DFT results

r2SCAN+rVV10 run on hexagonal NbSi2(0001) grown on cubic Rb2SnCl6(111) finished: shortest nearest-neighbour distance across the interface = 2.30 Å, interface dipole (ID) = -0.224 eV
r2SCAN+rVV10 run on hexagonal Co(0001) grown on hexagonal WS2(0001) finished: shortest nearest-neighbour distance across the interface = 2.19 Å, interface dipole (ID) = 0.638 eV
r2SCAN+rVV10 run on cubic Al(100) grown on cubic MgS(100) finished: shortest nearest-neighbour distance across the interface = 2.52 Å, interface dipole (ID) = 0.405 eV
r2SCAN+rVV10 run on hexagonal Er(10-11) grown on cubic BN(110) finished: shortest nearest-neighbour distance across the interface = 2.29 Å, interface dipole (ID) = -1.54 eV
r2SCAN+rVV10 run on Fm-3m TiN(100) on Pnma GeSe(100) finished: shortest nearest-neighbour distance across the interface = 2.83 Å, interface dipole (ID) = -0.979 eV
r2SCAN+rVV10 run on Fm-3m BaSe(100) on Fd-3m Si(111) finished: shortest nearest-neighbour distance across the interface = 2.45 Å
r2SCAN+rVV10 run on cubic SrSe(100) grown on orthorhombic PtF4(010) finished: shortest nearest-neighbour distance across the interface = 2.28 Å
r2SCAN+rVV10 run on hexagonal Mo2GaC(0001) grown on orthorhombic K2PtS2(011) finished: shortest nearest-neighbour distance across the interface = 2.43 Å, interface dipole (ID) = 3.21 eV